Simulation summary

DFT-HSE06 gives tetragonal AlIn2Ga2P5 (I-4m2, no. 119) (remark: doubtful: it includes the strain energy of another functional's geometry) an energy relative to the composition-weighted average of In3Ga2P5 and Al3Ga2P5 in their I-4m2 forms of 7.335 meV atom⁻¹.